Computed values

Formula & Symmetry & Case & Method & Remark & Result \\
\hline
chalcopyrite CuGaS2 & I-42d & Ti substituting for Ga, 25% Ti & PBEsol+U+SOC & - & total spin magnetic moment of the cell 1 μB; maximum spin magnetic moment on a single atom 0.804 μB; maximum absolute local orbital moment 0.027 μB \\
triclinic Ba₈AuN₂ & P1̄, no. 2 & phosphorus-on-nitrogen substitution (PN), 1 in 6 & PBEsol & doubtful: the cells may differ in a second way, such as a distortion that only some of them made, so their differences needn't come from the stated change & mean dopant-site bond length (CN = 4) 3.050 Å \\